DFT results

AgAlGaS3Br (space group Cm), (1,1) superlattice
functional: PET-OMAD-S (machine-learned potential)
VRH shear modulus G: 16.59 GPa
Hill Young's modulus EH: 42.90 GPa
highest Gamma-point phonon wavenumber of the calculated cell: 454.9 cm-1
Hill-averaged Poisson ratio: 0.293
aggregate compressional wave velocity VP: 3.808 km/s
vt (polycrystal): 2.062 km/s

Co2AsTe2, 2D sheet, bilayer, one layer rotated by 180°, Te directly above Co
functional: HISS+SOC
computed band-gap energy: 0.00 eV

Ni2BC (space group Amm2), 1 + 1 superlattice
functional: LDA
volume per atom: 7.7 Å3/atom

MnCu4ZnInGa (space group P4/mmm), 1 + 1 superlattice
functional: PBEsol
volume per atom: 13.4 Å3/atom